Simulation summary

With HSE06@PBE, we obtain for the (010) surface of Zn3S2Se in Imm2 (17.3 Å film) a calculated smallest direct gap of 2.969 eV.
With DFT-PBEsol, we obtain for monoclinic Na$_2$PS$_3$ in C2/m, monoclinic a shortest distance between two atoms of 2.031 Å.